Simulation summary

When tantalum zirconium carbide (Ta2ZrC3) (P4/nmm) is calculated with PBEsol, the phonon contribution to the basal-plane electrical resistivity at room temperature is 26.21 micro-ohm cm, the phonon resistivity ρph parallel to c at room temperature is 18.77 micro-ohm cm, the electron-phonon mass enhancement parameter λ is 0.774 and the electron mean free path (EMFP) at room temperature is 4.781 nm.